First-principles data

formula  symmetry  case  theory  remark  result
CaGa₄YZn₂  No. 38  lattice parameters set to CaYAu₂Ga₄ values  HSE  -  D(E) averaged from about 0.2 eV below to about 0.2 eV above EF 0.275 states/eV per atom
Co₂Ni₈PdPt  No. 12  -  EAM (force field)  -  volume per atom 11 Å3/atom
Ca3MgTe4  P-43m  -  r²SCAN  -  formation energy from the elements -1.5 eV atom⁻¹
B₄NbTi₃  No. 8  -  SevenNet-l3i5 (machine-learned potential)  -  transverse acoustic velocity vT in polycrystalline form 4.982 km s⁻¹; elastic Debye temperature θD 742.4 K
CrSb₄W  No. 97  -  DFT-LDA  -  D(E) averaged from about 0.4 eV below to about 0.4 eV above EF 0.777 states/eV per atom; spin polarization near the Fermi level 8.20 %; largest atomic spin magnetic moment 2.233 Bohr magnetons
InNi₂Ta  No. 225  -  HSE12s  -  D(E) averaged from about 0.2 eV below to about 0.2 eV above EF 0.335 states/eV per atom; mean Fermi velocity ⟨vF⟩ 5.601 10⁵ m/s
C₂HfSi  No. 156  -  r²SCAN  -  electron effective mass 0.35 m_e
AcAs₃NPZn₂  No. 8  -  EV93  -  computed bandgap energy 0.6 eV
Cu₂O₄Sr  No. 88  -  GGA-PBEsol  doubtful  ε(0) 13
half-Heusler MgPtSb  -  -  r2SCAN+SOC  -  volume per atom 21 Å3/atom
HfZn₅  No. 65  -  r²SCAN  without LO-TO splitting  ω_max(Γ) 200 cm⁻¹
ordered Sn₀.₂Si₀.₇Ge₀.₁  No. 8  -  DFT-LDA  doubtful: it includes the strain energy of another functional's geometry  enthalpy of mixing ΔH_mix from the C2/m end members SnSi₄ and SnGe₄ 8.064 meV atom⁻¹
AlGaGe₂Nb₈  No. 89  -  PET-MAD-S 1.6 (machine-learned potential)  -  formation energy from the elements -0.4 eV atom⁻¹
ordered Mg₀.₅Hg₀.₅S  No. 156  -  WC  doubtful: it includes the strain energy of another functional's geometry  energy relative to the P4̄m2 phase 1.63 meV atom⁻¹
Li₃Pb  No. 225  pressure: 3 GPa  HSEsol  -  lowest zone-center optical phonon frequency (negative if imaginary) 232.2 cm⁻¹
ordered Sn₀.₅Ge₀.₂₅Si₀.₂₅  No. 5  -  LAK  -  formation energy from the elements 0.1 eV atom⁻¹
YPdP  P63/mmc  -  r2SCAN+rVV10  -  volume per atom 19 Å3/atom
TaRu3In2  P4/mmm  -  DFT-LDA  -  formation energy from the elements -0.2 eV atom⁻¹
ZrPtSi2  R-3m  -  DFT-LDA  -  D(E) averaged from about 0.2 eV below to about 0.2 eV above EF 0.227 states/eV per atom; mean Fermi velocity ⟨vF⟩ 5.432 10⁵ m/s
D022 MoNi3  I4/mmm  -  PBEsol+SOC  -  D(E) averaged from about 0.2 eV below to about 0.2 eV above EF 0.758 states/eV per atom
Li₂Se₄SnSr  No. 121  -  GGA-PBEsol  -  formation energy from the elements -1.1 eV atom⁻¹
TeSe5  C2  -  GGA-PBEsol  -  polycrystalline shear modulus in the Voigt-Reuss-Hill approximation 19.19 GPa; aggregate Young's modulus Y (VRH) 47.51 GPa; largest normal-mode wavenumber at the simulation cell's Brillouin-zone center 205.3 cm⁻¹; mixing enthalpy (reference states: Te and Se, both in space group P3121) -3.373 meV atom⁻¹; Hill-averaged Poisson ratio 0.238; longitudinal wave velocity of the polycrystalline aggregate 3.130 km s⁻¹
Lu₃MgO  No. 221  under biaxial strain of +3% in the (111) plane, other dimensions fixed  GGA-PBEsol  -  lowest zone-center optical phonon frequency (negative if imaginary) 92.88 cm⁻¹
BeCu2SnS4  I-4  -  r2SCAN+SOC  -  computed bandgap energy 0.9 eV
PRuSe  No. 14  (001) biaxial strain, ε = +0.75%  BLYP  doubtful: the gap is so narrow that the bands may be crossed or inverted  computed bandgap energy 0.1 eV
CsMnSe₂  No. 119  -  PBEsol+DMFT  -  largest paramagnetic-state d-shell local moment at long times 3.924 Bohr magnetons; largest instantaneous d-shell moment m_inst 4.066 Bohr magnetons
Mg₃SeTe₃Zn  No. 8  under biaxial strain of +1.5% in the (100) plane, other dimensions fixed  GLLB-SC  -  computed bandgap energy 2.9 eV
Ag₂CaMg₂  No. 139  (100) biaxial strain, ε = -1%  HSE  -  lowest zone-center optical phonon frequency (negative if imaginary) 77.32 cm⁻¹
AlGaSb2O8  P2  +1% biaxial strain in the (001) plane  DD-r2SCANH  -  computed bandgap energy 4.8 eV
ZrNiAuAl  P-3m1  -  HSE  without LO-TO splitting  ω_max(Γ) 324 cm⁻¹
PbSc₃  No. 194  -  HSE  -  D(E) averaged from about 0.2 eV below to about 0.2 eV above EF 1.236 states/eV per atom
ordered Si₀.₅Ge₀.₅C  No. 115  -  GGA-PBEsol  -  B0 204 GPa